4H-silicon carbide, Ga dopant on a Si site adjacent to a Mg dopant on a Si site, 4H polytype, charge 0, spin 3/2, on the hexagonal site of Si and the quasi-cubic site of Si, about Cs symmetry, nucleus: C with 2 Si at 1.82 Å, 1 Ga at 1.99 Å and 1 Mg at 2.08 Å, with the most spin
functional: r2SCAN on HSE06 geometries
remark: in a test radical the isotropic part was over 25% off the all-electron value
isotropic ¹³C hyperfine coupling constant: 27.1 MHz
axial component b of the carbon-13 hyperfine tensor (A∥ = a + 2b): 15.9 MHz